First-principles data

Bi3Br2O4 (Cmmm), no spin
functional: r2SCAN+rVV10
volume: 18.4 Å^3/atom